F substituting for O in palladium nitrate (space group P2_1/c) was studied in the study of a defect in HSE06 (with r2SCAN+rVV10's lattice and size correction), where its HSE06 defect acceptor level above the VBM equals 1.98 eV, its HSE06-calculated depth ΔE of the deepest defect level from the closer of Ec and Ev equals 1.61 eV and its HSE06 donor transition level of the dopant below the conduction-band minimum equals 3.35 eV.
Within DFT (r2SCAN), Zr2ScN3 (space group Immm) is found to have an elastic shear modulus of 173 GPa and a Young's modulus (Y) of 421 GPa.
As substituting for Ge in Ca2Ge7O16 (space group P-4b2) was studied in the study of a defect in HSE06 (with r2SCAN's lattice and size correction), where its donor level below the CBM (HSE06) equals 1.18 eV, its HSE06 defect acceptor level above the VBM equals 3.92 eV and its HSE06-calculated depth ΔE of the deepest defect level from the closer of Ec and Ev equals 1.18 eV.
SnY2Sb (space group Cmcm) was studied in r2SCAN+rVV10, where its K0 equals 67 GPa.
Within r2SCAN+U, MnPbTeO6 (space group P312) is found to have a total magnetic moment per atom of 0.00 Bohr magnetons per atom.
HfCa2O4 (space group Pbam) was studied in r2SCAN+rVV10, averaged at 300 K, where its ⟨mh*⟩ equals 2.70 m_0.
Within hybrid DFT (HSE06), Cu3Sm3Sb4 (space group I-43d) (remark: 4f moments left out) is found to have a total magnetic moment per atom of 0.00 Bohr magnetons per atom.
HgMg3O4 (space group Pmn2_1) was studied in derived from a search for surface states (r2SCAN), where its bulk bandgap retention at the surface with a semilocal functional equals 93 %.